LDA gives Cd2SnSe2Te (No. 156) (P = 6 GPa) a V/N of 22.8 Å^3/atom.

r2SCAN predicts that ZrHf5N6 (No. 10) (under uniaxial strain of -0.5% in the [010] direction) has a V/N of 11.6 Å^3/atom.